First-principles data

- AgBSe$_{2}$ (P2$_{1}$): r2SCAN+rVV10 elastic modulus c$_{11}$ 22.8 GPa, elastic modulus c$_{12}$ 15.0 GPa, elastic modulus c$_{13}$ 29.2 GPa, elastic modulus c$_{22}$ 39.5 GPa, elastic modulus c$_{23}$ 24.7 GPa, elastic modulus c$_{33}$ 105 GPa
- LaPdPtIn (R3m): DFT-r2SCAN real permittivity ε′ at 633 nm -1.3, ε″(633 nm) 8.6
- CaPt2Al4 (Pnma): DFT-r2SCAN real permittivity ε′ at 633 nm -13, ε″(633 nm) 12
- SrLa$_{3}$Au$_{4}$ (P4/mmm): DFT-r2SCAN mean Bader atomic volume of strontium 19.0 Å3, mean Bader atomic volume of lanthanum 22.8 Å3, mean Bader atomic volume of gold 32.1 Å3
- La$_{2}$Pt$_{8}$As (Amm2): DFT-r2SCAN elastic modulus c$_{44}$ 50.5 GPa, elastic modulus c$_{55}$ 71.5 GPa, elastic modulus c$_{66}$ 54.2 GPa
- Sc$_{2}$FeAuC (P4/mmm): DFT-r2SCAN theoretical E$_{g}$ (with SOC) 0.00 eV
- K3PO4 (Pnma): DFT-HSE06 theoretical energy gap 5.82 eV
- SrLaTcN$_{4}$ (P2$_{1}$/m): r2SCAN shifted to the HSE06 gap long-wavelength index of refraction 2.48, high-frequency dielectric constant ε$_{∞}$ 6.17, optical constant n at 589 nm 2.65, long-wavelength Δn 0.152, birefringence (λ = 589 nm) 0.181, Abbe no. 11
- Mn3Ni2RhP3 (Amm2): DFT-r2SCAN product of resistivity and electron mean free path along the least favourable axis 46.6 ×10⁻¹⁶ Ω m²
- ordered Cs$_{0.8}$K$_{0.2}$Br (I4/mmm): r2SCAN+rVV10 energy above hull (E$_{hull}$) 51 meV per atom, E$_{coh}$ 3.14 eV/atom, crystallographic density D$_{x}$ 3.58 g cm⁻³
- Cs$_{2}$NaInAt$_{6}$ (Fm$\bar{3}$m): r2SCAN+rVV10 nearest-neighbour bond length d(In–At) 3.00 angstrom, nearest-neighbour bond length d(Na–At) 3.15 angstrom, nearest-neighbour bond length d(Cs–At) 4.35 angstrom
- Zr$_{2}$Cr$_{4}$Si$_{5}$ (Ibam): DFT-r2SCAN orbital-resolved DOS at E$_{F}$ for Zr 4d (eV⁻¹ per Zr atom) 0.60, orbital-resolved DOS at E$_{F}$ for Cr 3d (eV⁻¹ per Cr atom) 0.79, orbital-resolved DOS at E$_{F}$ for Si 3p (eV⁻¹ per Si atom) 0.098